{"formula": "O vacancy near the interface of orthorhombic HfO₂(100) on amorphous Al₂O₃", "case": "0.1 Å from interface 2 in a-Al₂O₃, coordinated by 2 Al and 2 Hf", "xc": "hybrid DFT (HSE06)", "remark": "one site in one model; a metastable level; a lower structure may be missing; this method missed its lab check", "vertical level for charge +2 → +1 above the VBM of orthorhombic HfO₂ [eV]": 5.90, "structural relaxation energy after vertical charging, q = +2 to q = +1 [eV]": 1.50, "vertical level for charge +1 → +2 above the VBM of orthorhombic HfO₂ [eV]": 2.59, "structural relaxation energy after vertical charging, q = +1 to q = +2 [eV]": 1.81, "configuration coordinate displacement ΔQ for the +2/+1 transition [amu^½ Å]": 3.5}